Simulation summary

We ran r2SCAN on HSE06 geometries on K on Zn's site in wurtzite ZnO in P63mc (charge 0, spin 1/2, about Cs symmetry, nucleus: Zn with 4 O at 1.94 to 2.07 Å, 2.07 Å from the atom with the most spin) (remark: the isotropic part lacks core polarization) and found that its ⁶⁷Zn isotropic hyperfine interaction A_iso is -12.0 MHz and its axial hyperfine parameter b(⁶⁷Zn) (where A∥ = a + 2b) is 2.08 MHz.